Simulation summary

the reaction Mo(CH2CHCH2)Cp(CO)2* → Mo(CH2CHCH)Cp(CO)2* + H* on Mo(110) precovered with 11.4 O per nm² (slab area 1.75 × 10⁻¹⁴ cm² per cell) was studied in harmonic transition-state theory on optB88-vdW//rev-vdW-DF2 (remark: the same calculation in rev-vdW-DF2 missed its lab check on clean surfaces' barriers; the layer has a lower arrangement that the search missed; the layer rearranges into a higher form than its reference, and a lower one may exist; may be too fast, as any rise to the separated fragments isn't counted), where its log10 of the probability of reaction per impinging gas molecule at 300 °C, provided the layer does not block it equals 0.0.

the reaction Ru(acac)2(CO)2* → Ru(acac)2(CO)* + CO* on Ru(10-15) precovered with 4.1 CH3 per nm² (1.69 nm² cell, acac: acetylacetonate) was studied in harmonic transition-state theory on r²SCAN+rVV10//rev-vdW-DF2 (remark: the same calculation in rev-vdW-DF2 missed its lab check on clean surfaces' barriers; any barrier to entering the layer is left out; may be too fast, as any rise to the separated fragments isn't counted), where its log10 of the probability of reaction per impinging gas molecule at 300 °C, provided the layer does not block it equals 0.0.

the dissociation of adsorbed SiH4 into adsorbed SiH3 and H on the Cl-covered, Si-terminated NbSi2(10-12) surface (9.1 Cl nm⁻²) (slab area 1.53 × 10⁻¹⁴ cm² per cell) was studied in harmonic transition-state theory on rev-vdW-DF2 (remark: this method missed its lab check on clean surfaces' barriers; the layer has a lower arrangement that the search missed; the surface itself rearranges; the layer rearranges into a higher form than its reference, and a lower one may exist; the search may have missed a lower arrangement of the layer; may include a further rebuilding of the surface; the barrier may be far too high, as the top wasn't joined to the reactant; any barrier to entering the layer is left out; no saddle, as the path falls straight to the products), where its log10 of the probability of reaction per impinging gas molecule at 300 °C, provided the layer does not block it equals -4.8.

Within harmonic transition-state theory on rev-vdW-DF2, the reaction Ru(acac)2(CO)2* → Ru(acac)(CO)2* + acac* on Al-terminated RuAl(100) precovered with 1.9 CH3CH(CH2)CH3 per nm² (1.61 nm² cell, acac: acetylacetonate) (remark: this method missed its lab check on clean surfaces' barriers; any barrier to entering the layer is left out; may be too fast, as any rise to the separated fragments isn't counted) is found to have a log10 of the probability of reaction per impinging gas molecule at 300 °C, provided the layer does not block it of 0.0.

Within harmonic transition-state theory on r²SCAN+rVV10//rev-vdW-DF2, the reaction Rh(MeCp)(chd)* → Rh(cyclo[C(CH2)CHCHCHCH])(chd)* + H* on Rh(211) precovered with 7.9 O per nm² (1.78 nm² cell, chd: 1,3-cyclohexadiene) (remark: the same calculation in rev-vdW-DF2 missed its lab check on clean surfaces' barriers; the layer rearranges into a higher form than its reference, and a lower one may exist; the slab's lower magnetic state isn't used; may be too fast, as any rise to the separated fragments isn't counted) is found to have a log10 of the probability of reaction per impinging gas molecule at 300 °C, provided the layer does not block it of 0.0.

*CH3CH2OH → *CH2CH2OH + *H on CH2CHCH2*-precovered Ir(111), 2.9 CH2CHCH2* nm⁻² (slab area 1.03 × 10⁻¹⁴ cm² per cell) was studied in harmonic transition-state theory on r²SCAN+rVV10//rev-vdW-DF2 (remark: the same calculation in rev-vdW-DF2 missed its lab check on clean surfaces' barriers; any barrier to entering the layer is left out), where its log10 of the probability of reaction per impinging gas molecule at 300 °C, provided the layer does not block it equals -4.9.

Within harmonic transition-state theory on RPBE//rev-vdW-DF2, the reaction SiI3OH* → SiI3* + OH* on Si-terminated hexagonal MoSi2(10-11) (remark: the surface itself rearranges) is found to have a log10 of the reaction probability per gas-surface collision at 300 °C of -20.0.

the reaction Al(C2H5)3* → Al(C2H5)2* + C2H5* on Al-terminated Al3Ti(110) whose surface already holds 2.9 N(CH3)2 per nm² (slab area 1.4 × 10⁻¹⁴ cm² per cell) was studied in harmonic transition-state theory on rev-vdW-DF2 (remark: this method missed its lab check on clean surfaces' barriers; any barrier to entering the layer is left out; may be too fast, as any rise to the separated fragments isn't counted), where its log10 of the probability of reaction per impinging gas molecule at 300 °C, provided the layer does not block it equals -4.8.

Within harmonic transition-state theory on r²SCAN+rVV10//rev-vdW-DF2, the reaction AlCl3* → AlCl2* + Cl* on Al-terminated θ-CuAl2(001) precovered with 3.8 (Cp) per nm² (slab area 1.83 × 10⁻¹⁴ cm² per cell) (remark: the same calculation in rev-vdW-DF2 missed its lab check on clean surfaces' barriers; the surface itself rearranges; the layer rearranges into a higher form than its reference, and a lower one may exist; the search may have missed a lower arrangement of the layer; any barrier to entering the layer is left out; only an estimate, as no saddle converged; may be too fast, as any rise to the separated fragments isn't counted) is found to have a log10 of the probability of reaction per impinging gas molecule at 300 °C, provided the layer does not block it of -6.2.

Within harmonic transition-state theory on RPBE//rev-vdW-DF2, the surface step Al(CH3)2Cl(ads) → Al(CH3)Cl(ads) + CH3(ads) on Al/Ni-terminated NiAl(110) with a preadsorbed Cl coverage of 7.5 nm⁻² (slab area 0.94 × 10⁻¹⁴ cm² per cell) (remark: only an estimate, as no saddle converged; may be too fast, as any rise to the separated fragments isn't counted) is found to have a log10 of the probability of reaction per impinging gas molecule at 300 °C, provided the layer does not block it of -26.1.

dissociation of adsorbed W(CH3)6 into adsorbed W(CH3)5 and CH3 on the Si-terminated (112) surface of tetragonal WSi2 carrying 14.5 Si adatoms per nm² (slab area 1.24 × 10⁻¹⁴ cm² per cell) was studied in harmonic transition-state theory on r²SCAN+rVV10//rev-vdW-DF2 (remark: the same calculation in rev-vdW-DF2 missed its lab check on clean surfaces' barriers; the search may have missed a lower arrangement of the layer; may be too fast, as any rise to the separated fragments isn't counted), where its log10 of the reaction probability per gas-surface collision at 300 °C equals -4.3.